First-principles data

FeRh4Si2 in R-3m; DFT-PBEsol; cell parameter a: 4.050 Å; c-axis lattice parameter: 19.90 Å; crystallographic density Dx: 9.230 g/cc; average nearest-neighbor distance: 2.432 Å; min. internuclear distance: 2.394 Å
A15 tungsten, Ga_{W} (14-fold site), on 1 of 32 sublattice sites; DFT-PBEsol; cell parameter a: 5.028 Å; average distance from the impurity site to the 14 nearest atoms: 2.920 Å; change in cell volume per atom: -0.254 %
Ca4TiN4 in P-1, As_{N} (site 2 of 4), on 1 of 16 sublattice sites; DFT-HSE06; cell parameter a: 6.003 Å; lattice parameter b: 5.971 Å; c-axis lattice parameter: 9.409 Å; average nearest-neighbor distance at the doped site: 2.446 Å; change in cell volume per atom: 4.333 %
Ca2WO5 in C2, Sc substituting for Ca, 1 in 8; DFT-r2SCAN; cell parameter a: 10.80 Å; lattice parameter b: 4.019 Å; c-axis lattice parameter: 6.497 Å; average distance from the impurity site to the 5 nearest atoms: 2.091 Å; change in cell volume per atom: -2.977 %
ordered Zr0.5Ti0.5Se1.5Te0.5 in P3m1; r2SCAN+D3(BJ); cell parameter a: 3.724 Å; c-axis lattice parameter: 12.54 Å
TaFeTe2 in P3m1; r2SCAN+D3(BJ); cell parameter a: 4.055 Å; c-axis lattice parameter: 6.811 Å; crystallographic density Dx: 8.425 g/cc; average nearest-neighbor distance: 2.542 Å; average layer-to-layer distance: 6.811 Å
iron disilicide (FeSi2) in P4/mmm, Sc_{Fe}, Sc doping level: 12.5%; DFT-PBEsol; cell parameter a: 2.713 Å; c-axis lattice parameter: 5.218 Å; average distance from the impurity site to the 8 nearest atoms: 2.553 Å; change in cell volume per atom: 4.981 %
Fe4GaAl3 in Pmmm, Co substituting for Fe (next to 8 Al), 1 in 16; DFT-PBEsol; cell parameter a: 2.853 Å; lattice parameter b: 4.018 Å; c-axis lattice parameter: 8.041 Å; average distance from the impurity site to the 8 nearest atoms: 2.451 Å; change in cell volume per atom: -0.150 %